Computed values

The etch step (*O)Si(OH)3 + H2O(g) → *OH + Si(OH)4(g) (H2O breaking the last Si-O back bond; once the site has reacted with 1 H2O) on OH-terminated α-quartz SiO2(0001) (geminal silanols, 9.7 OH/nm²) (1.44 nm² cell) was studied in HSE06-D3(BJ)//r2SCAN+rVV10, where its calculated band gap of the thin slab before the reaction step, including surface states equals 7.48 eV, its highest occupied level of the slab relative to the vacuum level before reaction equals -8.87 eV, its lowest unoccupied level of the slab relative to the vacuum level before reaction equals -1.39 eV, its calculated thin-slab band gap including surface states after the reaction step and removal of any gaseous product equals 7.28 eV, its vacuum-referenced energy of the slab's highest occupied state after reaction and desorption of any volatile product equals -8.75 eV and its E_LUMO of the reacted slab (E_vac = 0, any gas product removed) equals -1.48 eV.